Crystal; Space group; Case; Functional; Result
KAg2PS4; I-42m; -; LDA; CBM effective mass 0.22 mₑ
orthorhombic TiLa2O5; -; +2% biaxial strain in the (001) plane; r²SCAN; hole effective mass mh* harmonically averaged over directions 2.599 mₑ